orthorhombic La2SbS5 (Pbam), 121Sb Mössbauer resonance by r²SCAN -> antimony isomer shift referenced to InSb -4.38 mm/s, Sb quadrupole coupling constant 0.41 mm/s, electric field gradient V_zz at Sb -0.94 ×10²¹ V/m², η of the EFG at Sb 0.65
Cs2KSbBr6 (P21/c), 121Sb Mössbauer spectrum by r²SCAN+rVV10 -> antimony isomer shift referenced to InSb -9.91 mm/s, Sb quadrupole coupling constant 0.35 mm/s, electric field gradient V_zz at Sb -0.80 ×10²¹ V/m², η of the EFG at Sb 0.50
Y3SbS (Pnma), 121Sb Mössbauer spectrum by r²SCAN+rVV10 -> antimony isomer shift referenced to InSb 1.77 mm/s, Sb quadrupole coupling constant 4.95 mm/s, electric field gradient V_zz at Sb -11.3 ×10²¹ V/m², η of the EFG at Sb 0.74
K2Ca2SbP (P4mm), 121Sb Mössbauer spectrum by r²SCAN+rVV10 -> antimony isomer shift referenced to InSb 1.40 mm/s, Sb quadrupole coupling constant -3.22 mm/s, electric field gradient V_zz at Sb 7.35 ×10²¹ V/m², η of the EFG at Sb 0.00